anisotropic Eliashberg theory in r2SCAN run on Y3GaAlSi4 in P3m1 finished: superconducting temperature by anisotropic Eliashberg theory in r2SCAN = 4.8 K
anisotropic Eliashberg theory in r2SCAN run on gamma-TiH in P42/mmc finished: superconducting temperature by anisotropic Eliashberg theory in r2SCAN = 0.0 K